Calculated properties

DFT-PBE gives Ca2C6Te (space group P-3m1) (wavelength: 633, thickness: 10) a least plasma energy over polarisations of 1.22 eV, a width of the clear window above the lowest plasmon of 0.00 eV, a reflectance at 633 nm of 39 %, a plasmonic quality −ε1/ε2 at 633 nm of 0.37, a lightness L* of 53 and a redness a* of 22.
Boltzmann equation in r²SCAN predicts that Ga1 La1 O4 Sr1 (space group I4mm) (temperature: 300) has a mean lattice thermal conductivity at 300 K by the Boltzmann equation in r2SCAN of 4.07 W/(m K), a lattice thermal conductivity in r2SCAN at 300 K in the worst direction of 3.85 W/(m K), a ratio of the lattice thermal conductivity in r2SCAN at 300 K in the best direction to that in the worst of 1.1, a mean width of the phonons, as a share of their frequency, in r2SCAN at 300 K of 5.3 % and a share of the lattice thermal conductivity that is tunnelling between modes at 300 K by the Boltzmann equation in r2SCAN of 11 %.
DFT (r2SCAN) predicts that O4 Sr1 U1 (space group Cmmm) has a density of 6.59 g/cm³ and a cohesive energy of 6.46 eV/atom.
DFT (r2SCAN) predicts that CaTm2S4 (space group Pnma) (remark: 4f moments left out) has a net moment of 0.00 μB/atom.